First-principles data

According to HSEsol, the hydrogen interstitial next to calcium at the lanthanum position in rhombohedral LaAlO3 (lowest-energy structure taken separately for each charge) (remark: rough, as the host's stress is far from linear; the pair may not be bound; not checked against measurements) has a pressure derivative of the (0/-2) level position above the valence-band maximum of 11 meV/GPa and a pressure dependence of the (0/-2) level depth below E_C, d(E_C − E_T)/dP of -22 meV/GPa.